Simulation summary

crystal & space group & case & functional & result & expt. \\
\hline
AcCu2Al2 & I4/mmm, #139 & - & r2SCAN meta-GGA & volume 19.8 Å3/atom & - \\
TaC2O4 & Cm & - & r2SCAN+rVV10 & volume 14.5 Å3/atom & - \\
SrPbMgS4 & I-4 & - & r2SCAN meta-GGA & magnetic moment 0.00 μ_B/atom & - \\
BaGe2 (barium digermanide) & P4332, #212 & - & r2SCAN meta-GGA & ρ_calc 5.61 g/cm^3; E_hull (compound itself excluded from the hull) 50 meV/atom; atomisation energy per atom 3.84 eV per atom & BaGe2 (orthorhombic BaSi2 type, Pnma): density 5.14 g/cm³ \\
Li4CdSb2 & Pmn21, #31 & - & HSE06 hybrid DFT & theoretical bandgap energy 1.30 eV & - \\
BaSb2Te & P4/mmm, #123 & - & DFT (PBEsol) & magnetic moment 0.00 μ_B/atom & - \\
Sr2BiTaO6 & P21/c, #14 & - & r2SCAN meta-GGA & magnetic moment 0.00 μ_B/atom & - \\
CaCu2 & Imma & - & r2SCAN meta-GGA & magnetic moment 0.00 μ_B/atom & - \\
CaSnAs & P4/nmm, #129 & - & DFT (PBEsol) & formation energy -0.75 eV per atom & - \\
Ir3Zn2Ge & P-3m1, #164 & - & r2SCAN meta-GGA & formation energy -0.28 eV per atom & - \\
Pd8Pt11Zn5 & P4/mmm, #123 & - & r2SCAN meta-GGA & magnetic moment 0.00 μ_B/atom & - \\
NaInCl2 & R-3m, #166 & - & r2SCAN+rVV10 & formation energy -1.52 eV per atom & - \\
LiPt2B2 & I4/mmm, #139 & wavelength: 633, thickness: 10 & DFT (PBEsol) & CIELAB chroma C*_ab 4; fraction of incident solar radiation absorbed by a flat surface 50 %; T_vis (daylight, 10 nm thick film) 29 %; photon-energy span of the hyperbolic band 0.00 eV; ΔR between polarizations at 633 nm 0 points & - \\
Cs6PdAu4H18 & P4/nmm, #129 & - & r2SCAN+rVV10 & volume 18.3 Å3/atom & - \\
Y2S3 (yttrium sulfide) & Pnma, #62 & - & r2SCAN meta-GGA & magnetic moment 0.00 μ_B/atom & - \\
Mg4SbS2Br & I-42m, #121 & - & HSE06 hybrid DFT & theoretical bandgap energy 1.88 eV & - \\